{"compound": "BaAlH5", "space_group": "Pna21", "method": "r2SCAN meta-GGA", "ΔEf [eV atom⁻¹]": -0.44}
{"compound": "AsBe2P3Si2", "space_group": "No. 5", "method": "r2SCAN+rVV10", "shear modulus [GPa]": 73, "Young's modulus (Y) [GPa]": 176}
{"compound": "O13P4Y2", "space_group": "No. 15", "method": "HSE06 hybrid DFT", "computed minimum vertical gap between the valence and conduction bands [eV]": 7.37}
{"compound": "half-Heusler AsCdNa", "method": "r2SCAN meta-GGA", "net spin moment [μB/atom]": 0.00}
{"compound": "MnRh2O4", "space_group": "Fd-3m", "system": "(311) surface", "method": "r2SCAN+U", "γ_surf [J/m^2]": 1.73}
{"compound": "B6Mo2V3", "space_group": "No. 65", "method": "r2SCAN meta-GGA", "volume [Å3/atom]": 9.1}
{"compound": "As4Ca3Pd7", "space_group": "No. 12", "method": "r2SCAN+DMFT at 600 K with a fixed double counting", "DMFT magnetic-ion character of the band-edge states (lesser of the two edge values, 0 if there is no gap or a broad band defines it) [%]": 0.00}
{"compound": "(11-1)-oriented AsGaNi2 surface", "space_group": "No. 14", "system": "NSP calculation", "method": "r2SCAN meta-GGA", "γ_surf [J/m^2]": 1.29}
{"compound": "Cu6La5", "space_group": "No. 65", "method": "r2SCAN meta-GGA", "remark": "the magnetic order is undecided", "largest site-resolved magnetic moment [μB]": 0.10, "spontaneous magnetization [T]": 0.05, "Fermi-level spin polarization magnitude [%]": 0.00}
{"compound": "Co3In2O8", "space_group": "C2/m", "system": "double counting: following, bands: r2scan, kelvin: 600", "method": "r2SCAN+DMFT at 600 K", "DMFT magnetic-ion character of the band-edge states (lesser of the two edge values, 0 if there is no gap or a broad band defines it) [%]": 0.00}
{"compound": "CoIrV", "space_group": "No. 194", "method": "r2SCAN meta-GGA", "volume [Å3/atom]": 12.5}
{"compound": "As3K5Sn", "space_group": "No. 14", "method": "r2SCAN+rVV10", "density ρ [g cm⁻³]": 3.14, "energy relative to the most stable decomposition products [meV/atom]": -16, "cohesive energy of the solid [eV atom⁻¹]": 2.51}
{"compound": "Ni4O(PO4)2", "space_group": "P21/c", "method": "r2SCAN+U", "remark": "the magnetic order is undecided", "net spin moment [μB/atom]": 0.27}
{"compound": "Co5Ti", "space_group": "No. 65", "system": "compare: mixture", "method": "PBEsol against the same mixture relaxed again", "E(compound) − E(competing-phase mixture) in PBEsol [meV/atom]": -33}
{"compound": "Mg3MnO4", "space_group": "No. 139", "method": "r2SCAN+U", "computed minimum vertical gap between the valence and conduction bands [eV]": 3.12}
{"compound": "cubic rubidium lead trichloride", "method": "r2SCAN meta-GGA", "density ρ [g cm⁻³]": 3.67, "energy relative to the most stable decomposition products [meV/atom]": 61, "cohesive energy of the solid [eV atom⁻¹]": 3.19}
{"compound": "cubic manganese hexafluorozirconate", "method": "r2SCAN meta-GGA", "remark": "the magnetic order is undecided", "largest site-resolved magnetic moment [μB]": 4.26, "spontaneous magnetization [T]": 0.42, "E(lowest non-FM order) − E(FM) [meV per magnetic atom]": -1}
{"compound": "GaRh2Zr", "space_group": "No. 139", "method": "r2SCAN meta-GGA", "ΔEf [eV atom⁻¹]": -0.94}
{"compound": "Sr2HgP2", "space_group": "I4/mmm", "method": "r2SCAN meta-GGA", "volume [Å3/atom]": 31.1}
{"compound": "CdEu3O", "space_group": "No. 221", "method": "r2SCAN meta-GGA", "net spin moment [μB/atom]": 4.51}
{"compound": "(123)-oriented NiRu6Ta5 surface", "space_group": "No. 71", "system": "NSP calculation", "method": "r2SCAN meta-GGA", "γ_surf [J/m^2]": 2.40}
{"compound": "NbNiAs2", "space_group": "Pnma", "method": "r2SCAN meta-GGA", "incompressibility [GPa]": 159}
{"compound": "Ca4PI5", "space_group": "C2/m", "system": "(20-1) surface", "method": "r2SCAN meta-GGA", "γ_surf [J/m^2]": 0.19}
{"compound": "pseudocubic P4Si3", "space_group": "No. 215", "method": "LAK", "computed energy gap [eV]": 1.05}